face-centered cubic Au, P = 2 GPa by DFT (PBEsol) => electron-phonon mass enhancement parameter λ 0.157, electronic mean free path ℓ at room temperature 38.25 nm; vs observed: Au (Fm-3m) at ambient pressure: electron–phonon coupling constant = 0.13 (femtosecond pump-probe reflectivity)
delta-TiN, (110)-plane biaxial strain: +1% by DFT (PBEsol) => electron-phonon mass enhancement parameter λ 0.700, electronic mean free path ℓ at room temperature 4.057 nm
rock-salt YSe in Fm-3m, #225 by DFT (PBEsol) => electron-phonon mass enhancement parameter λ 0.779, electronic mean free path ℓ at room temperature 3.616 nm
fcc Ir in Fm-3m by DFT (r2SCAN) (remark: doubtful) => electron-phonon mass enhancement parameter λ 0.429; vs observed: electron–phonon coupling constant = 0.33 (by McMillan's formula, from Tc and Debye temperature with mu* = 0.13)
cubic TiC by DFT (r2SCAN) => electron-phonon mass enhancement parameter λ 0.207, electronic mean free path ℓ at room temperature 23.18 nm
cubic RuCu<sub>2</sub>Al in F-43m, #216 by DFT (r2SCAN) => electron-phonon mass enhancement parameter λ 0.161, electronic mean free path ℓ at room temperature 16.77 nm
cubic LuH<sub>2</sub> in Fm-3m, #225, using the ScH<sub>2</sub> cell parameters by DFT (r2SCAN) => electron-phonon mass enhancement parameter λ 0.289, electronic mean free path ℓ at room temperature 12.19 nm
CsCl-type YCu by DFT (PBEsol) (remark: doubtful) => electron-phonon mass enhancement parameter λ 0.378